First-principles data

NiNb₂Se₆ (space group No. 164) was studied in hybrid DFT (HSE06), where its calculated VBM–CBM gap equals 0.0 eV. Within hybrid DFT (HSE06), fluorite thoria is found to have a calculated VBM–CBM gap of 6.1 eV. Experimentally, it has a band gap of 5.75 eV. Within DFT (r2SCAN), Mg₂ZnCl₆ (space group No. 122) is found to have a calculated VBM–CBM gap of 5.5 eV. Within hybrid DFT (HSE06), aluminum antimonate (space group No. 155) is found to have a calculated VBM–CBM gap of 3.7 eV. lutetium oxyhydroxide (space group No. 11) was studied in DFT (r2SCAN), where its calculated VBM–CBM gap equals 4.4 eV. Within hybrid DFT (HSE06), Cs3As2Cl9 (space group R3m) is found to have a calculated VBM–CBM gap of 3.7 eV. Within hybrid DFT (HSE06), LiAlS2 (space group P1) is found to have a calculated VBM–CBM gap of 4.2 eV. AgPaTe3 (space group Cmcm) was studied in r2SCANh, where its calculated VBM–CBM gap equals 0.3 eV.